Compound & Space group & System & Functional & Remark & Result \\
\hline
CoFeMn2 & - & (11-20) film, ~7 Å thick, outermost Mn replaced by Ni & DFT (PBEsol) & doubtful & WF 4.3 eV \\
VNiGa & P63/mmc & (10-10) surface, 10.7 Å film & HSE03 & doubtful: it includes the strain energy of another functional's geometry & surface energy per unit area 2.1 J/m² \\
WTaSi4 & P4/mmm, #123 & (110)-oriented surface, d_slab = 6.8 Å & DFT (PBEsol) & - & WF 4.3 eV \\
IrLaH6 & R-3m, #166 & Hf-on-La substitution, 1-in-4 replacement & PBEsol+SOC & doubtful & total spin magnetic moment of the cell 0.485 μB; maximum site-projected spin moment 0.217 μB; magnitude of the largest atomic orbital magnetic moment 0.034 μB \\
Nb3B2 & P4/mbm, #127 & Y-on-Nb substitution (6-fold site), 1-in-18 replacement & DFT (PBEsol) & - & substitution energy E_sub 2.3 eV \\
VMoTe4 & Cm, #8 & sheet, 3-layer stack & r²SCAN+D3(BJ) & - & computed E_gap 0.0 eV \\
Sn2Zn3Pt2 & P63/mmc, #194 & neutral Pt vacancy (11-fold site), calculated in a cell of 42 atoms & r2SCAN meta-GGA & - & average displacement of first-nearest-neighbor atoms away from the defect site -0.076 Å; maximum host-atom displacement 0.210 Å \\
Hg3STe2 & Imm2, #44 & (010)-oriented surface, d_slab = 13.4 Å & HSE06 hybrid DFT & - & computed lowest direct bandgap 0.801 eV \\
AlFeMnB2 & C2/m, #12 & - & optB88-vdW & doubtful: it includes the strain energy of another functional's geometry & formation energy referenced to the Cmmm phases of Mn2AlB2 and Fe2AlB2 11.55 meV atom⁻¹ \\
V3Fe2 & P4/mmm & (110) surface, 8.1 Å film & DFT (PBEsol) & doubtful & maximum site-projected spin moment 0.380 μB \\
In3Sc2YN6 & Pmmm, #47 & C-on-N substitution (next to 2 In and 4 Sc), 1-in-12 replacement & r²SCAN+D3(BJ) & - & substitution energy E_sub 3.8 eV \\
BaPd6Si4 & P-6m2 & Ga substituting for Si (8-fold site), 1 in 12 & DFT (PBEsol) & - & substitution energy E_sub 0.0 eV \\